Simulation summary

r²SCAN gives Ir1 Sr1 Ta1 (No. 129) a formation energy per atom of -0.43 eV atom⁻¹.
WC predicts that Ba1 Bi2 In4 (No. 12) has a mean atomic volume of 30.5 Å3/atom.